crystal	symmetry	functional	result
rubidium uranium titanium telluride (Rb$_{3}$U$_{2}$TiTe$_{6}$)	#12	r²SCAN+rVV10	U-site μ$_{spin}$ magnitude (incl. SOC) 2.47 μB; Ti-site μ$_{spin}$ magnitude (incl. SOC) 1.39 μB; total spin magnetization with SOC 6.79 μB per formula unit
bismuth chromite	#160	r²SCAN+U	Cr-site μ$_{spin}$ magnitude (incl. SOC) 2.37 μB
strontium yttrium nickel telluride (SrYNiTe$_{3}$)	#12	r²SCAN+rVV10	Ni-site μ$_{spin}$ magnitude (incl. SOC) 0.79 μB
cesium copper tin fluoride (Cs$_{2}$Cu$_{3}$SnF$_{12}$)	#166	DFT-r2SCAN	Cu-site μ$_{spin}$ magnitude (incl. SOC) 0.75 μB; total spin magnetization with SOC 1.00 μB per formula unit
copper mercury bromide (Cu$_{2}$HgBr$_{6}$)	#15	r²SCAN+U+rVV10	Cu-site μ$_{spin}$ magnitude (incl. SOC) 0.46 μB
LiCdPuO5	C2/c	r²SCAN+U	Pu-site μ$_{spin}$ magnitude (incl. SOC) 1.00 μB
PbNiIO$_{6}$	#149	DFT-r2SCAN	Ni-site μ$_{spin}$ magnitude (incl. SOC) 0.89 μB; total spin magnetization with SOC 1.00 μB per formula unit
francium manganese fluoride (Fr$_{2}$MnF$_{5}$)	#123	r²SCAN+U	Mn-site μ$_{spin}$ magnitude (incl. SOC) 3.29 μB